Simulation summary

rev-vdW-DF2 run on reaction cyclo[C(C(C)2)CCC(CH3)(O)CHCH]* → cyclo[C(CC)CCC(CH3)(O)CHCH]* + C* on Ru(10-11) (remark: this method missed its lab check) finished: E_a from the adsorbed reactant = 0.72 eV